First-principles data

With HSE06, we obtain for a neutral As vacancy in UAsS [P4/nmm] (24-atom cell) a DOS within ~0.4 eV of E_F of 0.347 states/eV per atom, a near-E_F spin polarization of 41.07 % and a largest on-site spin moment of 2.201 Bohr magnetons. Calculations on F incorporated on the O sublattice (next to 1 Bi) in BiLa6O12 [R-3] (1 in 24) with PBEsol yield a substitution energy E_sub of -3.05 eV. Calculations on the (11-20) CCrMoN surface [P-3m1] (4.1 Å film) with HSE06 yield a WF of 4.23 eV. Calculations on the (111) surface of Ni2Si (dinickel silicide) [Fm-3m] (12.1 Å film) with LDA (remark: doubtful: it includes the strain energy of another functional's geometry) yield a γ_surf of 1.67 J m-2. With r2SCAN, we obtain for the (100) Mg4Zr5 surface [I4/mmm] (9.4 Å film) an average nearest-neighbor distance of 3.005 Å, a z_max − z_min of the slab's atomic positions of 7.702 Å and a minimum nearest-neighbour distance of 2.849 Å. Calculations on Pb4S2SeTe [P-1] with HSE06 yield a calculated widest band gap in the vicinity of the Fermi level of 0.911 eV and a calculated electronic gap between occupied and empty levels of 0.911 eV. With r2SCAN, we obtain for the (11-20) surface of VW2CN2 [P-6m2] (5.7 Å film) a WF of 4.64 eV. With HSE06, we obtain for Cd substituting for Ag in B11 TiAg [P4/nmm] (1 in 16) a substitution energy E_sub of -0.08 eV. With PET-MAD-S 1.6 (machine-learned potential), we obtain for a neutral In vacancy (site 2 of 2) in In3GaSb4 [C2] (24-atom cell, from the pure elements) an E_f of 0.73 eV. With PBEsol, we obtain for AgS7Sc5Se [R3m] a V/N of 21.8 Å^3/atom. With AM05, we obtain for AuZn5 [P21/m] a calculated band gap of 0.00 eV. Calculations on Hg substituting for Zn (site 1 of 2) in InZnBr3 [P1] (1 in 6) with TPSSh yield a calculated widest band gap in the vicinity of the Fermi level of 2.451 eV and a calculated electronic gap between occupied and empty levels of 2.451 eV. Calculations on AgPt2Sn4 [R-3m] with r2SCAN yield a DOS within ~0.4 eV of E_F of 0.339 states/eV per atom. With r²SCAN+rVV10, we obtain for Cr incorporated on the Co sublattice in Co3Si [P63/mmc] (1 in 18) (remark: doubtful: the cells may be in different spin or electronic states, so their differences needn't come from the stated change) a substitution energy E_sub of -1.24 eV. With r2SCAN, we obtain for the (100) surface of Ca2Pb (dicalcium plumbide) [Pnma] (11.0 Å film) an electron affinity of 2.17 eV. Calculations on HfIr10Ta5 [P2/m] with SevenNet-0 (machine-learned potential) yield a Hill-averaged shear modulus G_H of 26.44 GPa, a modulus of elasticity (Hill average) of 76.91 GPa, a highest zone-center phonon frequency of the computed cell of 147.4 cm^-1, an energy relative to the composition-weighted average of Hf3Ir5 and Ta3Ir5 in their Pbam forms of 5.990 meV atom⁻¹, a ν_H of 0.455 and a longitudinal wave speed c_L in a polycrystal of 4.015 km/s. Calculations on MgPt6Sc [P4/mmm] with PBEsol yield a calculated band gap of 0.00 eV. Calculations on the (100) InNOZn surface [Pca21] (5.9 Å film) with HISS (remark: doubtful: it includes the strain energy of another functional's geometry) yield a γ_surf of 1.05 J m-2. With LDA, we obtain for a neutral Cd vacancy (site 2 of 3) in MgCd3Se4 [P3m1] (32-atom cell) (remark: doubtful) a net magnetic moment of the simulation cell (spin only) of 0.000 Bohr magnetons. Calculations on In incorporated on the Ge sublattice in γ-magnesium orthogermanate (1 in 8) with PBEsol yield a substitution energy E_sub of 3.21 eV. With PBEsol, we obtain for the (101) surface of CaTaIr [P4/nmm] (11.2 Å film) a WF of 3.88 eV. With r2SCAN, we obtain for Cl incorporated on the O sublattice in O6Ru2Sr [P-31m] (1 in 18) a cell length a of 5.243 Å, a unit-cell parameter c of 5.386 Å, a mean dopant–neighbour distance over the 2 closest atoms of 2.436 Å and a volume change per atom of 4.618 %. With BEEF-vdW, we obtain for P incorporated on the C sublattice in CCoLa2Mg [P4/mmm] (1 in 6) a DOS within ~0.4 eV of E_F of 0.765 states/eV per atom. Calculations on a neutral interstitial N atom in Fe7Pt [Im-3m] (32-atom cell) with r²SCAN+rVV10 yield a DOS within ~0.4 eV of E_F of 0.510 states/eV per atom, a near-E_F spin polarization of -37.66 %, a net magnetic moment of the simulation cell (spin only) of 79.86 Bohr magnetons and a largest on-site spin moment of 2.977 Bohr magnetons.